Computed values

TiV2C2 (R-3m), (11-20) surface, 10.3 Å film by PBEsol → work function φ 3.59 eV
Ru4RhAl5, film, in (110) orientation,, ~9 Å slab cut parallel to {310} of the cubic parent structure, with Ga occupying the outermost Al sites by optB88-vdW → work function φ 4.59 eV
MgLuAlO4 (11-20) (R3m), 5.0 Å slab by r²SCAN → IP 5.42 eV
HfZr2SSe3Te2 (Cm) by rev-vdW-DF2 → ΔEf -1.25 eV atom⁻¹
HfTa2Ge2 (P4/mbm) by PET-MAD-S 1.6 (machine-learned potential) → GH 80.21 GPa, Young's modulus (Voigt–Reuss–Hill average) 205.4 GPa, stiffness matrix element C11 252.8 GPa, stiffness matrix element C12 110.3 GPa, stiffness matrix element C13 103.3 GPa, stiffness matrix element C33 264.8 GPa
CoCu2Al2 (110) (I4mm), 4.2 Å slab by r2SCAN+rVV10 → work function φ 4.68 eV
ordered W0.8Mo0.2 (100) (I4/m), 10.6 Å slab by HISS → work function φ 4.26 eV
tetragonal SrHfO3 (I4/mcm), W substituting for Hf, 1 in 6 by r2SCAN+D3(BJ)-ATM → substitution energy E_sub 5.86 eV
Y2ScZr3N6 (C2/m), neutral N interstitial (N(i)), 36-site supercell by HSE06 → density of electronic states g(E) within roughly 0.4 eV on either side of the Fermi level 0.206 states/eV per atom
SiGe (Cm), (010) surface, 5.9 Å film, hydrogen-capped by r²SCAN → electron affinity χ 3.18 eV
Mg2ZnO3 (P2/m) by optPBE-vdW → GH 98.33 GPa, Young's modulus (Voigt–Reuss–Hill average) 244.2 GPa, polycrystalline Poisson's ratio ν (Hill average) 0.241, longitudinal acoustic velocity (polycrystalline average) 7.944 km s⁻¹, aggregate shear-wave velocity VS 4.638 km s⁻¹, ΘD (elastic) 715.4 K
Si6Ge5Sn (P-4m2), neutral antisite Sn on the Ge sublattice (Sn(Ge)) (site 1 of 3), 24-atom supercell, elemental reference states by SG4 (remark: doubtful: it includes the strain energy of another functional's geometry) → defect formation enthalpy ΔHf 0.35 eV
FeAl6 (Cmcm), substitutional Ni on the Al site (Ni(Al)) (site 3 of 3), 1/24 substitution by PBEsol → density of electronic states g(E) within roughly 0.4 eV on either side of the Fermi level 0.328 states/eV per atom
Ti6Pb2O (10-10) (P-3m1), 15.4 Å slab by r2SCAN+rVV10 → surface energy 1.57 J m⁻²
FeP (C2/m) by PBEsol → density of electronic states g(E) within roughly 0.4 eV on either side of the Fermi level 0.641 states/eV per atom, GH 87.07 GPa, Young's modulus (Voigt–Reuss–Hill average) 230.8 GPa, polycrystalline Poisson's ratio ν (Hill average) 0.325, longitudinal acoustic velocity (polycrystalline average) 7.207 km s⁻¹, aggregate shear-wave velocity VS 3.667 km s⁻¹
ordered K0.4Li0.6I (C2/m), neutral Li monovacancy (V(Li)) (6-fold site), 30-atom supercell, elemental reference states by PET-OMat-S (machine-learned potential) → defect formation enthalpy ΔHf 2.35 eV